Calculated properties

## C₁₄H₁₄PtO₁₆ in P1̄
DD-r²SCANH results
calculated band gap: 4.48 eV

## Ga₂GeTe₄ in I4̄m2
PBEsol results
formation energy: -0.07 eV per atom

## ordered Mg₀.₄Hg₀.₆Se₀.₂S₀.₂Te₀.₆ in C222₁, lattice fixed to that of Mg₂Cd₃SeSTe₃
TASK results
mean electron effective mass: 0.16 electron masses

## Ag₂MgSeSnTe₃ in Cm
PBEsol results
energy relative to the Cm order with 50% unlike pairs: 0.021 meV/atom